* Sn2Ge3S2Se3 (space group Cm), Ga substituting for Ge (site 1 of 3), 1 in 9: PBEsol (remark: doubtful) unit cell dimension c 16.42 angstrom
* scheelite-type VLuO₄ (space group I4₁/a, no. 88), Ta on the Lu site, 1/4 substitution: PBEsol unit cell dimension c 10.65 angstrom, average distance from the dopant site to its 8 nearest neighbors 2.112 angstrom, relative change in volume per atom -4.823 %
* Ca2BiSbO6 (space group R-3), S substituting for O, 16.7% S: PBEsol (remark: doubtful) unit cell dimension c 14.30 angstrom
* Ba3SrNb2O9 (space group P-3m1), Cl substituting for O (6-fold site), 1 in 18: r²SCAN unit cell dimension c 7.512 angstrom, average distance from the dopant site to its 2 nearest neighbors 2.625 angstrom, relative change in volume per atom 3.200 %